[r2SCAN ΔSCF on r2SCAN+rVV10 geometries] clean (110) surface of RuAl, surface Ru atom (bonded to 6 Al and 4 Ru, and to O of the adsorbate; level with the adsorbate-free surface's top heavy atom) beside intact adsorbed Ti(OMe)4, surface concentration Γ = 1.00 nm⁻² (remark: its lab check passed, but had no case like this): XPS chemical shift of Ru 3d5/2 from the substrate component = 0.18 eV, Ru 3d5/2 initial-state shift vs. the substrate line = 0.27 eV, screening component of the substrate-referenced ruthenium 3d5/2 binding-energy shift = -0.09 eV